According to MACE-MPA-0+D3(BJ) (machine-learned potential), an ultrathin sheet of MoSTe (2L, θ = 180°, S atop Te) has an interlayer binding energy of the bilayer of 0.294 J m⁻².

According to r2SCAN+D3(BJ), an ultrathin sheet of ordered In₀.₅Ga₀.₅S (bilayer, one layer rotated by 180°, S at the hollow site) has an interlayer binding energy of the bilayer of 0.251 J m⁻².

At the PBE+D3(BJ) level, a sheet of PtSSe (two layers, parallel, Se over Se) shows an interlayer binding energy of the bilayer of 0.552 J m⁻².

At the rev-vdW-DF2 level, a sheet of GeBi2Te4 (two layers, parallel, Te over a deeper Te) shows an interlayer binding energy of the bilayer of 0.330 J m⁻².

According to PBEsol+D3(BJ), an ultrathin sheet of ordered InSe₀.₅S₀.₅ (2L, θ = 180°, S atop Se) has an interlayer binding energy of the bilayer of 0.308 J m⁻².

At the PBE+D2 level, an ultrathin sheet of MoSe₂ (parallel-stacked bilayer, Se on top of Mo) shows an interlayer binding energy of the bilayer of 0.358 J m⁻².

At the PBE+D3(BJ) level, an ultrathin sheet of BiSbS₃ (parallel bilayer, S-on-S stacking) shows an interlayer binding energy of the bilayer of 0.203 J m⁻².

According to PBE+D3(BJ), an ultrathin sheet of ordered In₀.₅Ga₀.₅Se (bilayer, one layer rotated by 180°, Se at the hollow site) has an interlayer binding energy of the bilayer of 0.306 J m⁻².

According to SCC-DFTB+LJ (tight binding), an ultrathin sheet of C (bilayer, 0° twist, C at the hollow site) (remark: doubtful: it includes the strain energy of another functional's geometry) has an interlayer binding energy of the bilayer of 0.465 J m⁻².

According to PBE+D3(BJ), an ultrathin sheet of In₂S₃ (parallel bilayer, S-on-S stacking) has an interlayer binding energy of the bilayer of 0.207 J m⁻².

At the rev-vdW-DF2 level, an ultrathin sheet of MoTe₂ (parallel-stacked bilayer, Te on top of Mo) (remark: doubtful) shows an interlayer binding energy of the bilayer of 0.321 J m⁻².

At the DFT (LDA) level, an ultrathin sheet of Bi₂Te₃ (parallel bilayer, Te-on-Te stacking) shows an interlayer binding energy of the bilayer of 0.112 J m⁻².